Relaxed structures from a DFT study of Re on Al's site in InAl7N8 (Cm)

They can include metastable forms and reference structures, such as a clean host or a free molecule. Learned potentials proposed many of the starting structures, and made any amorphous part.

A periodic cell (Al55In8N64Re, charge +2, atomic moments summing to 1.8 μB), relaxed in r2SCAN:
128
Lattice="-10.1702 -6.3149 -0.003 10.1702 -6.3149 0.003 0.0301 -6.3149 10.9582" pbc="T T T"
N -2.93 -9.476 0.009
Al -0.13 -9.444 0.011
N 1.901 -9.42 0.002
Al -5.09 -6.361 0.002
N -3.169 -6.311 0.028
N 2.124 -6.305 0.006
Al 5.082 -6.311 0.035
N 7.04 -6.321 0.031
N -2.966 -3.169 0.011
Al -0.019 -3.173 0.035
N 1.933 -3.162 0.028
Al -2.53 -11.057 0.96
Re 2.422 -11.021 0.966
N -0.599 -10.946 1.012
Al -7.603 -7.961 0.982
N -0.661 -7.991 1.021
Al -2.541 -7.886 0.966
Al 7.635 -7.907 0.97
N -5.74 -7.787 1.011
Al 2.58 -7.814 0.989
N 4.442 -7.787 1.019
N -5.8 -4.866 1.009
N 4.442 -4.852 1.018
Al -2.524 -4.741 0.959
Al 2.562 -4.735 0.961
N -0.654 -4.63 1.018
N -0.652 -1.711 1.024
N -3.156 -11.072 2.762
Al 5.085 -11.068 2.804
Al -0.09 -11.042 2.796
N 1.889 -11.031 2.83
N -8.26 -7.915 2.766
Al -5.085 -7.882 2.76
N -3.178 -7.875 2.765
Al -0.011 -7.904 2.763
N 1.914 -7.912 2.767
Al 5.095 -7.871 2.767
N 6.999 -7.882 2.769
N -3.191 -4.757 2.754
Al 5.091 -4.756 2.761
Al -0.002 -4.722 2.76
N 1.915 -4.72 2.763
Al -0.011 -1.61 2.768
N -0.711 -9.464 3.528
N -5.799 -6.316 3.523
N 4.383 -6.316 3.524
N -0.709 -3.167 3.524
Al 2.506 -12.692 3.711
Al -2.5 -12.641 3.665
N -0.572 -12.641 3.671
Al -7.568 -9.488 3.662
N -5.649 -9.474 3.662
Al -2.605 -9.467 3.662
N 4.516 -9.471 3.668
Al 7.577 -9.477 3.66
Al 2.623 -9.406 3.714
Al -2.489 -6.318 3.656
N -0.569 -6.315 3.664
Al 2.496 -6.302 3.665
In -5.061 -12.631 5.48
N -2.952 -12.632 5.489
Al -0.018 -12.634 5.529
N 1.938 -12.63 5.518
N -8.038 -9.471 5.485
Al -5.09 -9.475 5.517
N -3.142 -9.475 5.507
In 0.011 -9.473 5.489
N 2.125 -9.473 5.501
Al 5.089 -9.474 5.533
N 7.03 -9.476 5.507
In -5.054 -6.319 5.488
N -2.95 -6.317 5.483
Al -0.01 -6.316 5.515
N 1.945 -6.318 5.508
In 0.019 -3.16 5.477
Al -2.522 -14.21 6.434
Al 2.565 -14.211 6.435
Al -7.605 -11.051 6.418
Al -2.522 -11.054 6.435
Al 2.566 -11.05 6.447
Al 7.651 -11.055 6.434
Al -2.521 -7.895 6.433
Al 2.564 -7.894 6.439
N -0.645 -14.101 6.494
N -0.643 -11.165 6.499
N -5.731 -10.94 6.494
N 4.441 -10.941 6.496
N -5.731 -8.01 6.495
N 4.438 -8.008 6.495
N -0.644 -7.781 6.492
N -0.642 -4.85 6.489
N -3.163 -14.226 8.243
Al 0.002 -14.184 8.229
N 1.921 -14.182 8.243
N -8.247 -11.069 8.241
Al 0.01 -11.07 8.238
N 1.926 -11.07 8.249
Al -5.065 -11.035 8.225
N -3.16 -11.035 8.245
Al 5.096 -11.036 8.236
N 7.009 -11.036 8.243
Al -5.069 -7.909 8.23
N -3.16 -7.918 8.244
Al 0.004 -7.886 8.227
N 1.922 -7.881 8.248
Al 5.099 -7.923 8.23
Al 0.003 -4.753 8.223
N -0.693 -12.631 9.005
N -5.778 -9.479 9.004
N 4.4 -9.475 9.009
N -0.692 -6.316 8.982
Al -2.484 -15.79 9.116
N -0.559 -15.787 9.13
Al 2.52 -15.774 9.053
Al -7.543 -12.639 9.059
N -5.644 -12.632 9.138
Al -2.578 -12.63 9.126
Al 2.62 -12.623 9.132
N 4.54 -12.634 9.15
Al 7.582 -12.633 9.121
Al -2.47 -9.477 9.128
N -0.552 -9.473 9.149
Al 2.513 -9.48 9.133
N -8.025 -12.664 10.945
In -5.024 -9.452 10.936
In -0.034 -6.36 10.93
In -5.022 -15.801 10.951
In 0.042 -12.622 10.951

A periodic cell (Al55In8N64Re), relaxed in r2SCAN:
128
Lattice="-10.1702 -6.3149 -0.003 10.1702 -6.3149 0.003 0.0301 -6.3149 10.9582" pbc="T T T"
N -2.932 -9.48 0.004
Al -0.08 -9.422 0.001
Al -5.151 -6.347 0.022
N -3.182 -6.316 0.023
In 0.008 -6.308 0.001
N 2.119 -6.29 0.007
Al 5.082 -6.322 0.036
N 7.034 -6.311 0.03
In -5.131 -3.214 0.028
N -2.997 -3.16 0.006
Al -0.024 -3.161 0.039
N 1.929 -3.179 0.028
Al -2.553 -4.737 0.948
Al -2.498 -11.057 0.954
Re 2.206 -11.005 0.972
N -0.588 -10.92 1.018
Al -7.587 -7.952 0.959
N -0.685 -7.983 1.023
Al -2.556 -7.883 0.96
Al 7.628 -7.902 0.955
N -5.718 -7.83 1.023
Al 2.574 -7.839 0.963
N 4.444 -7.784 1.013
N -5.83 -4.919 1.011
N 4.435 -4.863 1.019
Al 2.557 -4.736 0.958
N -0.672 -4.622 1.016
N -0.662 -1.694 1.016
Al 5.036 -11.085 2.744
N -3.158 -11.072 2.756
Al -0.029 -11.041 2.803
N -8.256 -7.91 2.762
Al -5.086 -7.888 2.764
N -3.181 -7.877 2.77
Al -0.015 -7.909 2.756
N 1.91 -7.909 2.765
Al 5.087 -7.879 2.757
N 6.994 -7.878 2.765
N -3.204 -4.76 2.753
Al 5.091 -4.76 2.757
Al -0.011 -4.719 2.754
N 1.91 -4.716 2.765
Al -0.01 -1.599 2.755
N 1.865 -11.013 2.964
N -0.721 -9.462 3.53
N -5.796 -6.334 3.535
N 4.382 -6.318 3.525
N -0.712 -3.162 3.521
Al 7.565 -9.481 3.647
Al -2.498 -6.313 3.65
Al 2.5 -12.654 3.704
Al -2.495 -12.64 3.656
N -0.584 -12.646 3.671
Al -7.571 -9.476 3.656
N -5.649 -9.484 3.67
Al -2.6 -9.468 3.657
N 4.528 -9.472 3.669
Al 2.626 -9.438 3.701
N -0.573 -6.311 3.666
Al 2.491 -6.309 3.656
In -5.063 -12.628 5.479
N -2.954 -12.628 5.486
Al -0.01 -12.631 5.519
N 1.94 -12.638 5.53
N -8.036 -9.47 5.484
Al -5.089 -9.473 5.52
N -3.14 -9.472 5.507
In 0.029 -9.468 5.478
N 2.137 -9.459 5.511
Al 5.089 -9.478 5.517
N 7.037 -9.476 5.506
In -5.055 -6.319 5.484
N -2.947 -6.316 5.484
Al -0.007 -6.314 5.515
N 1.949 -6.31 5.507
In 0.019 -3.157 5.473
Al -2.521 -14.207 6.431
Al 2.567 -14.209 6.439
Al -2.518 -11.051 6.435
Al 7.655 -11.056 6.436
Al -7.604 -11.045 6.432
Al 2.564 -11.047 6.441
Al -2.517 -7.893 6.437
Al 2.57 -7.892 6.438
N -0.646 -14.096 6.489
N -0.64 -11.161 6.493
N -5.728 -10.937 6.494
N 4.443 -10.941 6.494
N -5.726 -8.01 6.501
N 4.449 -8.011 6.488
N -0.641 -7.778 6.495
N -0.636 -4.849 6.495
N -3.159 -14.23 8.237
Al 0.001 -14.183 8.229
N 1.918 -14.174 8.231
N -8.238 -11.065 8.247
Al 0.005 -11.065 8.238
N 1.923 -11.067 8.246
Al -5.068 -11.031 8.233
N -3.157 -11.031 8.24
Al 5.095 -11.039 8.234
N 7.008 -11.038 8.242
Al -5.069 -7.913 8.243
N -3.156 -7.908 8.245
Al 0.011 -7.874 8.236
N 1.927 -7.887 8.23
Al 5.104 -7.92 8.225
Al 0.013 -4.752 8.238
N -0.698 -12.627 9.006
N -5.776 -9.473 9.007
N 4.401 -9.476 9.004
N -0.683 -6.31 9.005
Al -2.48 -15.79 9.117
N -0.573 -15.783 9.117
Al 2.512 -15.757 9.095
Al -7.526 -12.652 9.078
N -5.62 -12.639 9.109
Al -2.591 -12.629 9.133
Al 2.611 -12.623 9.136
N 4.534 -12.631 9.148
Al 7.601 -12.629 9.135
Al -2.484 -9.472 9.139
N -0.559 -9.468 9.148
Al 2.508 -9.475 9.135
N 1.875 -15.615 10.91
N -7.96 -12.769 10.882
In -10.089 -12.653 10.947
In 5.152 -9.503 10.95

A periodic cell (Al55In8N64Re, charge -2), relaxed in r2SCAN with forces of up to 0.16 eV/Å left:
128
Lattice="-10.1702 -6.3149 -0.003 10.1702 -6.3149 0.003 0.0301 -6.3149 10.9582" pbc="T T T"
In 0.105 -12.561 0.041
N -2.978 -9.47 -0.002
Al -0.266 -9.463 0.037
In 4.93 -9.511 0.017
Al -5.152 -6.329 0.03
N -3.175 -6.322 0.01
In 0.023 -6.333 0.017
N 2.136 -6.295 0.022
Al 5.066 -6.299 0.023
N 6.996 -6.306 0.013
N 1.919 -3.175 0.032
N -3.029 -3.146 0.002
Al -0.036 -3.143 0.042
Re 2.364 -10.541 0.626
Al 7.611 -7.894 0.94
Al -2.591 -4.724 0.942
Al -2.603 -11.067 0.968
N -0.75 -7.969 1.046
Al -7.609 -7.91 0.969
Al -2.601 -7.87 0.967
Al 2.607 -7.857 1.035
N -5.724 -7.821 1.026
N 4.487 -7.716 1.032
N -5.678 -4.931 1.046
N 4.427 -4.837 1.017
Al 2.545 -4.728 0.957
N -0.688 -4.62 1.005
N -0.672 -1.662 1
N -0.768 -10.952 1.054
Al 10.151 -7.906 2.747
Al -0.027 -4.715 2.745
N -3.212 -11.071 2.783
Al 0.009 -11.038 2.752
N -8.271 -7.931 2.77
Al -5.105 -7.879 2.766
N -3.2 -7.877 2.784
Al -0.032 -7.905 2.76
N 1.87 -7.86 2.8
Al 5.093 -7.875 2.761
N 7.001 -7.871 2.772
Al -5.117 -4.769 2.752
N -3.179 -4.757 2.777
Al 5.055 -4.756 2.766
N 1.896 -4.712 2.766
N 1.867 -11.087 2.88
N -0.722 -9.471 3.526
Al 2.595 -9.505 3.549
N -5.799 -6.333 3.541
N 4.365 -6.317 3.531
N -0.716 -3.155 3.52
Al 2.481 -12.636 3.649
Al -2.491 -12.63 3.654
N -0.589 -12.641 3.673
Al -7.586 -9.471 3.651
N -5.666 -9.478 3.671
Al -2.601 -9.474 3.654
N 4.527 -9.469 3.663
Al 7.565 -9.474 3.652
Al -2.502 -6.31 3.655
N -0.588 -6.303 3.671
Al 2.474 -6.305 3.665
N -2.949 -12.628 5.488
Al 0.002 -12.633 5.512
N 1.944 -12.649 5.522
In -10.149 -9.472 5.472
N -8.037 -9.474 5.476
Al -5.091 -9.472 5.515
N -3.139 -9.471 5.51
In 0.052 -9.471 5.462
N 2.155 -9.463 5.46
Al 5.059 -9.469 5.504
N 7.022 -9.469 5.509
In -5.064 -6.309 5.473
N -2.953 -6.316 5.489
Al -0.013 -6.312 5.515
N 1.935 -6.31 5.5
In 5.112 -6.317 5.473
Al -2.52 -14.206 6.434
Al 2.572 -14.213 6.435
Al -7.603 -11.058 6.407
Al 7.638 -11.05 6.434
Al -2.505 -11.05 6.432
Al 2.552 -11.046 6.417
Al -2.506 -7.89 6.434
Al 2.557 -7.894 6.427
N -0.643 -14.096 6.499
N -0.631 -11.161 6.491
N -5.722 -10.943 6.479
N 4.433 -10.935 6.487
N -5.718 -8 6.48
N 4.438 -8.003 6.485
N -0.632 -7.782 6.496
N -0.66 -4.847 6.487
N -3.18 -14.22 8.23
Al 0.021 -14.208 8.245
N 1.94 -14.211 8.226
N -8.27 -11.077 8.163
Al 0.005 -11.07 8.243
N 1.921 -11.067 8.241
Al 10.169 -11.067 8.236
Al -5.046 -11.033 8.221
N -3.135 -11.038 8.233
Al 5.074 -11.032 8.227
N 6.986 -11.04 8.236
Al -5.046 -7.888 8.216
N -3.137 -7.89 8.234
N 1.929 -7.865 8.233
Al 5.076 -7.899 8.226
Al 0.018 -7.863 8.251
N -5.7 -9.45 8.919
N -0.682 -12.642 9.013
N 4.382 -9.467 8.989
N -0.676 -6.304 9.034
Al 2.578 -15.854 9.083
Al -2.523 -15.786 9.106
N -0.634 -15.794 9.107
N -5.623 -12.623 9.115
Al -2.579 -12.636 9.136
Al 2.599 -12.644 9.138
N 4.523 -12.621 9.133
Al 7.611 -12.619 9.142
Al -2.5 -9.464 9.149
N -0.565 -9.47 9.146
Al 2.488 -9.457 9.135
Al -7.544 -12.572 9.164
N 1.622 -15.404 10.819
N -7.962 -12.747 10.946
In 5.109 -9.477 10.939

A periodic cell (Al55In8N64Re, charge +1, atomic moments summing to 1 μB), relaxed in r2SCAN:
128
Lattice="-10.1702 -6.3149 -0.003 10.1702 -6.3149 0.003 0.0301 -6.3149 10.9582" pbc="T T T"
N -2.928 -9.481 0.006
Al -0.129 -9.433 0.004
Al -5.122 -6.363 0.01
N -3.173 -6.315 0.025
N 2.12 -6.298 0.008
Al 5.079 -6.32 0.034
N 7.032 -6.316 0.03
In -5.09 -3.18 0.013
N -2.98 -3.163 0.009
Al -0.02 -3.163 0.038
N 1.932 -3.163 0.029
Al -2.515 -11.062 0.955
N -0.593 -10.94 1.016
Re 2.343 -10.941 1.022
N -0.674 -7.987 1.022
Al -7.589 -7.937 0.961
Al -2.551 -7.885 0.963
Al 7.635 -7.901 0.96
N -5.722 -7.818 1.017
Al 2.573 -7.83 0.974
N 4.437 -7.787 1.015
N -5.798 -4.91 1.001
N 4.438 -4.861 1.018
Al -2.537 -4.739 0.952
Al 2.559 -4.732 0.961
N -0.662 -4.623 1.017
N -0.654 -1.695 1.017
N -3.156 -11.073 2.759
Al 5.066 -11.074 2.763
Al -0.087 -11.043 2.806
N -8.258 -7.91 2.76
Al -5.085 -7.885 2.761
N -3.178 -7.877 2.769
Al -0.019 -7.904 2.761
N 1.907 -7.914 2.764
Al 5.09 -7.877 2.76
N 6.996 -7.881 2.766
N -3.195 -4.759 2.753
Al 5.089 -4.759 2.759
Al -0.006 -4.721 2.757
N 1.912 -4.718 2.766
Al -0.011 -1.607 2.759
N 1.861 -11.03 2.902
N -0.716 -9.462 3.534
N -5.8 -6.321 3.526
N 4.382 -6.32 3.525
N -0.711 -3.164 3.522
Al 2.503 -12.685 3.713
Al -2.5 -12.643 3.662
N -0.579 -12.645 3.674
Al -7.568 -9.481 3.654
N -5.647 -9.479 3.667
Al -2.605 -9.468 3.661
N 4.52 -9.475 3.669
Al 7.571 -9.479 3.653
Al 2.625 -9.418 3.709
Al -2.494 -6.315 3.654
N -0.572 -6.312 3.665
Al 2.493 -6.306 3.659
In -5.064 -12.63 5.481
N -2.954 -12.631 5.487
Al -0.015 -12.633 5.528
N 1.938 -12.635 5.525
N -8.036 -9.472 5.481
Al -5.089 -9.474 5.52
N -3.14 -9.472 5.508
In 0.02 -9.469 5.489
N 2.13 -9.466 5.506
Al 5.091 -9.478 5.525
N 7.035 -9.477 5.507
In -5.055 -6.32 5.484
N -2.949 -6.318 5.484
Al -0.009 -6.314 5.515
N 1.946 -6.314 5.505
In 0.021 -3.16 5.475
Al -2.521 -14.209 6.432
Al 2.566 -14.212 6.437
Al -2.521 -11.052 6.435
Al 7.654 -11.056 6.435
Al -7.603 -11.05 6.425
Al 2.565 -11.049 6.445
Al -2.519 -7.894 6.438
Al 2.568 -7.889 6.441
N -0.645 -14.099 6.492
N -0.642 -11.163 6.497
N -5.729 -10.937 6.496
N 4.442 -10.942 6.493
N -5.728 -8.009 6.499
N 4.444 -8.013 6.491
N -0.641 -7.777 6.497
N -0.639 -4.85 6.493
N -3.159 -14.23 8.239
Al 0 -14.182 8.229
N 1.919 -14.179 8.236
N -8.242 -11.068 8.243
Al 0.007 -11.066 8.24
N 1.924 -11.067 8.248
Al -5.064 -11.033 8.231
N -3.157 -11.032 8.242
Al 5.096 -11.038 8.234
N 7.01 -11.039 8.242
Al -5.069 -7.911 8.24
N -3.158 -7.911 8.247
Al 0.01 -7.877 8.236
N 1.927 -7.878 8.244
Al 5.104 -7.923 8.226
Al 0.008 -4.755 8.23
N -0.696 -12.628 9.006
N -5.778 -9.476 9.012
N 4.401 -9.476 9.006
N -0.685 -6.311 9.003
Al -2.485 -15.79 9.115
N -0.568 -15.785 9.121
Al 2.516 -15.768 9.066
Al -7.525 -12.641 9.085
N -5.623 -12.637 9.119
Al -2.587 -12.63 9.129
Al 2.614 -12.623 9.135
N 4.534 -12.632 9.148
Al 7.595 -12.631 9.133
Al -2.477 -9.474 9.134
N -0.556 -9.469 9.149
Al 2.51 -9.474 9.136
N 1.881 -15.682 10.924
N -7.963 -12.684 10.924
In 0.06 -6.346 10.942
In 0.039 -12.622 10.955
In 5.151 -9.5 10.95

A periodic cell (Al55In8N64Re, charge +3, atomic moments summing to 0.9 μB), relaxed in r2SCAN:
128
Lattice="-10.1702 -6.3149 -0.003 10.1702 -6.3149 0.003 0.0301 -6.3149 10.9582" pbc="T T T"
N -2.936 -9.471 0.009
Al -0.167 -9.453 0.013
N 1.911 -9.47 0.046
N -8.049 -6.318 0.003
N -3.169 -6.307 0.028
N 2.127 -6.314 0.006
Al 5.083 -6.308 0.032
N 7.045 -6.325 0.03
N -2.96 -3.172 0.013
Al -0.018 -3.181 0.03
N 1.933 -3.165 0.025
Re 2.453 -11.063 0.947
Al -2.553 -11.055 0.964
N -0.622 -10.95 1.012
Al -7.614 -7.992 1
N -0.658 -7.992 1.02
Al -2.54 -7.886 0.969
Al 7.634 -7.91 0.976
N -5.757 -7.767 1.005
Al 2.588 -7.806 1.004
N 4.447 -7.791 1.021
N -5.837 -4.849 1.014
N 4.443 -4.849 1.017
Al -2.517 -4.741 0.961
Al 2.562 -4.742 0.962
N -0.651 -4.633 1.017
N -0.643 -1.718 1.024
N -3.161 -11.071 2.766
Al 5.096 -11.068 2.838
Al -0.117 -11.041 2.79
N 1.899 -11.008 2.767
N -8.266 -7.915 2.768
Al -5.089 -7.878 2.761
N -3.184 -7.873 2.762
Al -0.012 -7.901 2.764
N 1.913 -7.907 2.768
Al 5.101 -7.866 2.77
N 7.002 -7.881 2.77
N -3.195 -4.756 2.751
Al 5.086 -4.754 2.765
Al -0.002 -4.724 2.76
N 1.914 -4.719 2.761
Al -0.017 -1.613 2.773
N -0.711 -9.463 3.526
N -5.81 -6.311 3.522
N 4.38 -6.316 3.524
N -0.712 -3.169 3.522
Al 2.501 -12.708 3.718
Al -2.503 -12.638 3.667
N -0.569 -12.639 3.668
Al -7.573 -9.493 3.666
N -5.655 -9.469 3.658
Al -2.61 -9.466 3.664
N 4.517 -9.469 3.667
Al 7.577 -9.475 3.664
Al 2.631 -9.383 3.717
Al -2.489 -6.32 3.658
N -0.572 -6.315 3.662
Al 2.494 -6.296 3.668
In -5.061 -12.63 5.48
N -2.953 -12.632 5.488
Al -0.026 -12.632 5.531
N 1.931 -12.626 5.512
N -8.045 -9.469 5.484
Al -5.093 -9.474 5.515
N -3.147 -9.474 5.506
In 0.006 -9.475 5.489
N 2.121 -9.477 5.493
Al 5.09 -9.472 5.539
N 7.027 -9.475 5.507
In -5.057 -6.32 5.493
N -2.955 -6.318 5.48
Al -0.016 -6.316 5.513
N 1.94 -6.318 5.507
In 0.012 -3.16 5.477
Al -2.525 -14.209 6.433
Al 2.558 -14.211 6.434
Al -2.526 -11.053 6.433
Al 7.646 -11.055 6.431
Al -7.61 -11.05 6.408
Al 2.565 -11.049 6.446
Al -2.525 -7.896 6.43
Al 2.559 -7.895 6.431
N -0.648 -14.101 6.494
N -0.648 -11.165 6.499
N -5.737 -10.94 6.493
N 4.439 -10.94 6.495
N -5.739 -8.01 6.494
N 4.433 -8.005 6.495
N -0.648 -7.781 6.49
N -0.648 -4.851 6.487
N -3.167 -14.223 8.244
Al -0.003 -14.183 8.229
N 1.916 -14.185 8.248
N -8.255 -11.067 8.238
Al 0.009 -11.072 8.236
N 1.926 -11.073 8.248
Al 10.165 -11.065 8.218
Al -5.066 -11.032 8.219
N -3.165 -11.035 8.246
Al 5.094 -11.036 8.235
N 7.007 -11.036 8.241
Al -5.073 -7.906 8.224
N -3.164 -7.921 8.243
Al 0.002 -7.893 8.222
N 1.919 -7.883 8.247
Al 5.097 -7.926 8.226
Al 2.517 -15.778 9.035
Al -7.549 -12.637 9.019
N -0.693 -12.631 9.006
N -5.787 -9.48 9.005
N 4.399 -9.473 9.01
N -0.688 -6.317 8.975
Al -2.492 -15.789 9.113
N -0.561 -15.789 9.133
N -5.658 -12.628 9.145
Al -2.574 -12.628 9.119
Al 2.621 -12.624 9.132
N 4.54 -12.636 9.15
Al 7.574 -12.634 9.114
Al -2.466 -9.479 9.122
N -0.551 -9.475 9.148
Al 2.513 -9.484 9.129
Al -5.036 -12.691 10.94
In 10.071 -12.673 10.933
In 0.044 -12.624 10.948
In -5.005 -9.427 10.916
In -5.029 -15.797 10.95

A periodic cell (Al27In4N32Re, charge -2), relaxed in r2SCAN with forces of up to 0.17 eV/Å left:
64
Lattice="-5.0701 6.3149 5.4776 5.0701 6.3149 -5.4776 -5.1002 6.3149 -5.4806" pbc="T T T"
Al -0.034 11.04 -8.215
N -0.731 9.47 -7.492
Al -2.617 9.475 -7.354
Al -2.572 12.609 -7.291
N -0.664 12.598 -7.289
Al -2.686 15.807 -7.288
N -3.188 9.588 -5.601
In -0.092 9.459 -5.502
N 2.052 9.474 -5.492
In -5.048 12.607 -5.453
Al -0.023 12.62 -5.462
In -4.959 6.398 -5.45
Al -5.075 9.45 -5.445
N -2.952 12.629 -5.444
Al -5.079 15.821 -5.422
N -3.148 15.79 -5.421
N -0.584 7.743 -4.527
Al 2.427 7.89 -4.538
N -5.883 8.018 -4.496
N -5.76 10.914 -4.475
Al -2.534 10.977 -4.52
N -0.656 11.174 -4.461
Al -2.522 14.211 -4.529
N -5.735 14.327 -4.49
N -5.723 17.31 -4.486
Re -2.723 7.893 -3.946
N 1.908 4.76 -2.762
N -3.197 4.654 -2.7
Al 0.009 4.729 -2.732
Al -5.313 7.908 -2.727
Al -0.133 7.873 -2.747
N 1.856 7.874 -2.692
Al -5.104 11.023 -2.742
N -3.193 11.086 -2.704
Al 0.006 11.096 -2.722
Al -5.085 14.225 -2.745
N -3.172 14.22 -2.727
N -3.472 7.94 -2.284
N -5.878 9.504 -1.952
N -0.664 6.26 -1.912
Al -2.418 9.551 -1.852
Al -7.564 12.637 -1.883
N -5.65 12.626 -1.881
N -0.693 12.649 -1.937
Al -2.505 3.129 -1.819
N -0.588 3.137 -1.833
Al -2.553 6.231 -1.846
N -0.503 9.525 -1.773
Al -2.586 12.648 -1.824
N -7.959 12.556 -0.112
N -3.128 6.285 0.016
In -5.021 9.462 -0.049
N -2.909 9.511 -0.003
Al -5.144 12.605 -0.006
N -3.172 12.62 -0.005
Al -2.539 4.703 0.935
Al -2.513 7.899 0.907
Al -2.502 11.088 0.931
N -5.709 7.785 0.988
Al -7.58 11.11 0.972
N -5.705 11.125 1.007
N -3.17 4.759 2.728
Al -5.072 7.875 2.739
N -3.161 7.879 2.703

A periodic cell (Al27In4N32Re, charge -2), relaxed in r2SCAN with forces of up to 0.44 eV/Å left:
64
Lattice="-5.0701 6.3149 5.4776 5.0701 6.3149 -5.4776 -5.1002 6.3149 -5.4806" pbc="T T T"
Al -0.041 11.023 -8.199
N -0.743 9.449 -7.449
Al -2.52 12.615 -7.272
N -0.603 12.613 -7.278
Al -2.632 15.791 -7.276
Al -2.629 9.411 -7.238
In -0.108 9.442 -5.467
N 2.015 9.461 -5.468
In -5.093 12.598 -5.468
N 1.876 6.293 -5.427
In -5.108 6.447 -5.39
Al -5.097 9.404 -5.384
N -3.207 9.596 -5.433
N -2.985 12.625 -5.445
Al -0.018 12.611 -5.438
N -3.176 15.726 -5.406
Al -5.123 15.802 -5.427
Re -2.712 7.363 -4.831
Al 2.4 7.902 -4.473
N -5.779 10.925 -4.462
Al -2.55 11.053 -4.495
Al -2.539 14.17 -4.499
N -5.743 14.313 -4.472
N -5.76 17.269 -4.465
N -0.581 7.75 -4.422
N -5.971 8.092 -4.363
N -0.671 11.165 -4.448
N -3.198 4.646 -2.656
Al 0.021 4.711 -2.664
N 1.921 4.733 -2.678
Al -5.116 7.915 -2.732
Al -0.042 7.855 -2.68
Al -5.086 11.004 -2.737
N -3.18 11.036 -2.693
Al -0.024 11.066 -2.703
Al -5.071 14.225 -2.733
N -3.166 14.211 -2.693
N 1.857 7.86 -2.634
N -3.24 7.976 -2.606
Al -7.517 12.625 -2.015
Al -2.617 6.335 -1.918
N -0.72 6.278 -1.938
N -5.822 9.488 -1.92
N -5.593 12.616 -1.893
N -0.74 12.602 -1.919
Al -2.505 3.12 -1.766
N -0.583 3.115 -1.773
Al -2.498 9.479 -1.824
N -0.574 9.471 -1.795
Al -2.617 12.612 -1.787
N -7.663 12.16 -0.257
N -3.147 6.308 0.005
In -5.029 9.414 -0.005
N -2.933 9.484 0.017
Al -5.153 12.569 0.043
Al -2.553 4.701 0.914
Al -2.519 7.893 0.912
N -5.734 7.752 1.032
Al -2.532 11.052 0.982
Al -7.544 10.893 1.078
N -5.661 11.052 1.078
N -3.187 4.726 2.71
N -3.177 7.867 2.693
Al -5.089 7.837 2.79

A periodic cell (Al55In8N64Re, charge -1, atomic moments summing to 4.1 μB), relaxed in r2SCAN:
128
Lattice="-10.1702 -6.3149 -0.003 10.1702 -6.3149 0.003 0.0301 -6.3149 10.9582" pbc="T T T"
In 0.032 -12.605 0.018
N -2.975 -9.478 0.002
Al -0.111 -9.441 0.021
Al -5.059 -6.373 0.01
N -3.122 -6.343 0.005
In 0.011 -6.325 0.008
N 2.123 -6.286 0.012
Al 5.056 -6.313 0.034
N 7.003 -6.317 0.027
In -5.097 -3.168 0.001
N -2.97 -3.155 0.005
Al -0.027 -3.155 0.043
N 1.925 -3.177 0.026
Re 2.625 -10.847 0.861
Al -2.558 -11.057 0.959
N -0.695 -10.927 1.025
N -0.704 -7.987 1.038
Al -7.616 -7.917 0.957
Al -2.556 -7.896 0.964
Al 2.543 -7.886 0.963
Al 7.631 -7.897 0.957
N -5.734 -7.806 1.015
N 4.435 -7.765 1.013
N -5.496 -4.943 1.046
N 4.424 -4.852 1.023
Al -2.559 -4.744 0.958
Al 2.544 -4.734 0.959
N -0.669 -4.625 1.017
N -0.663 -1.683 1.017
N -3.192 -11.071 2.772
Al -0.024 -11.026 2.771
N -8.262 -7.913 2.767
Al -5.102 -7.874 2.761
N -3.193 -7.871 2.775
Al -0.019 -7.91 2.761
N 1.89 -7.891 2.776
Al 5.073 -7.881 2.754
N 6.989 -7.879 2.769
Al 10.161 -7.906 2.76
Al -5.046 -4.769 2.799
N -3.136 -4.759 2.798
Al 5.068 -4.756 2.763
Al -0.016 -4.718 2.758
N 1.905 -4.714 2.768
N 1.835 -11.041 2.94
N -0.736 -9.46 3.532
N -5.794 -6.321 3.54
N 4.369 -6.318 3.526
N -0.698 -3.152 3.532
Al 2.601 -9.475 3.632
Al -2.5 -12.635 3.655
N -0.594 -12.637 3.667
Al 2.484 -12.627 3.668
Al -7.584 -9.469 3.653
N -5.662 -9.476 3.67
Al -2.612 -9.469 3.658
N 4.535 -9.476 3.673
Al 7.587 -9.47 3.662
Al -2.48 -6.32 3.668
N -0.568 -6.314 3.678
Al 2.477 -6.312 3.658
In -5.067 -12.627 5.475
N -2.958 -12.627 5.487
Al -0.004 -12.629 5.511
N 1.943 -12.639 5.523
In -10.145 -9.472 5.482
N -8.035 -9.472 5.483
Al -5.097 -9.473 5.52
N -3.148 -9.473 5.512
In 0.043 -9.472 5.467
N 2.149 -9.457 5.488
Al 5.078 -9.471 5.517
N 7.033 -9.472 5.513
In -5.061 -6.319 5.486
N -2.95 -6.322 5.496
Al -0.004 -6.315 5.523
N 1.947 -6.311 5.511
Al -2.522 -14.206 6.432
Al 2.564 -14.206 6.433
Al -2.517 -11.05 6.435
Al 7.647 -11.055 6.44
Al -7.611 -11.046 6.434
Al 2.561 -11.044 6.428
Al -2.515 -7.897 6.442
Al 2.567 -7.895 6.434
N -0.648 -14.092 6.491
N -0.64 -11.16 6.489
N -5.731 -10.939 6.496
N 4.442 -10.938 6.493
N -5.727 -8.009 6.494
N 4.447 -8.004 6.492
N -0.639 -7.785 6.497
N -0.648 -4.85 6.495
N -3.166 -14.225 8.233
Al 0.013 -14.196 8.232
N 1.924 -14.18 8.213
Al 5.096 -14.222 8.237
N -8.257 -11.062 8.228
Al 0.013 -11.066 8.233
N 1.924 -11.066 8.24
Al 10.169 -11.066 8.243
Al -5.071 -11.03 8.239
N -3.151 -11.035 8.244
Al 5.081 -11.036 8.234
N 6.993 -11.041 8.243
N -3.158 -7.91 8.247
Al 0.016 -7.868 8.242
N 1.929 -7.876 8.226
Al 5.093 -7.912 8.229
N -0.677 -12.631 9
N -5.769 -9.462 8.987
N 4.39 -9.471 8.998
N -0.694 -6.311 9.013
Al -2.5 -15.79 9.119
N -0.605 -15.788 9.115
Al 2.499 -15.776 9.123
Al -7.55 -12.624 9.12
N -5.623 -12.636 9.128
Al -2.562 -12.637 9.125
Al 2.598 -12.634 9.137
N 4.525 -12.628 9.142
Al 7.592 -12.629 9.14
Al -2.472 -9.472 9.14
N -0.55 -9.469 9.144
Al 2.496 -9.467 9.13
N 1.768 -15.527 10.84
N -8.026 -12.764 10.896
In 5.114 -9.49 10.952
